First-principles data

crystal, symmetry, case, theory, result, lab value
AlN, P4_2/mnm, -1% biaxial strain in the (110) plane, DFT-LDA, E_strained − E_unstrained 3.041 meV per atom; average of the two in-plane principal stresses (tension taken as positive) -4.654 GPa, -
B3 BeSe, -, -, HSE06 hybrid DFT, calculated Eg (direct) 5.399 eV, "smallest direct gap 5.5 eV (zincblende, direct gap at zone centre)"